Calculations on AlB2-type NbB2 (r2SCAN-relaxed structure) with DFT-PBEsol yield a mean Fermi velocity of 8.79 ×10⁵ m/s.

With DFT-r2SCAN, we obtain for Li2AgIn (F-43m, #216) (r2SCAN-relaxed structure) a mean Fermi velocity of 11.3 ×10⁵ m/s.

With DFT-r2SCAN, we obtain for LiPdGa2 (Fm-3m, #225) (r2SCAN-relaxed structure) a mean Fermi velocity of 12.2 ×10⁵ m/s.

Calculations on Ca5Pd2 (C2/c) (r2SCAN structure, axes b < c < a) with LAK yield a mean Fermi velocity of 4.32 ×10⁵ m/s.

With r2SCAN+SOC, we obtain for LuPdSn (P-62m, #189) (r2SCAN-relaxed structure) a mean Fermi velocity of 5.40 ×10⁵ m/s.

With LAK, we obtain for HfCo6Ge6 (P6/mmm, #191) (r2SCAN-relaxed structure) a mean Fermi velocity of 3.81 ×10⁵ m/s.

With DFT-HSE06, we obtain for Zr5Sb4 (P63/mcm, #193) (r2SCAN-relaxed structure) a mean Fermi velocity of 4.34 ×10⁵ m/s.

With LAK, we obtain for NiAs-type PtSb (P63/mmc, #194) (r2SCAN-relaxed structure) a mean Fermi velocity of 9.61 ×10⁵ m/s.

Calculations on α-LuAlB4 (relaxed using the r2SCAN functional, c the shortest axis and b the longest) with LAK yield a mean Fermi velocity of 8.15 ×10⁵ m/s.

Calculations on SrZn11 (I41/amd, #141) (r2SCAN-relaxed structure) with DFT-r2SCAN yield a mean Fermi velocity of 8.66 ×10⁵ m/s.

Calculations on YPtSi (Pnma, #62) (r2SCAN-optimized geometry with lattice parameters b < a < c) with DFT-PBEsol yield a mean Fermi velocity of 5.40 ×10⁵ m/s.

With DFT-r2SCAN, we obtain for LaPdO3 (Pnma, #62) (relaxed using the r2SCAN functional, c the shortest axis and b the longest) a mean Fermi velocity of 4.25 ×10⁵ m/s.

With LAK, we obtain for L21 YAg2In (r2SCAN-relaxed structure) a mean Fermi velocity of 7.83 ×10⁵ m/s.

Calculations on BaSb2 (P21/m, #11) (r2SCAN-optimized geometry with lattice parameters b < a < c) with r2SCAN+SOC (remark: without dispersion, so weakly bound layers or chains may lie too far apart; its Fermi surface is small, so slight doping could change this greatly) yield a mean Fermi velocity of 3.11 ×10⁵ m/s.

With LAK, we obtain for LuAlSi (Cmcm, #63) (r2SCAN-optimized geometry with lattice parameters a < c < b) a mean Fermi velocity of 8.05 ×10⁵ m/s.

With r2SCAN+SOC, we obtain for Zr5Ge3 (P63/mcm) (r2SCAN structure) a mean Fermi velocity of 4.00 ×10⁵ m/s.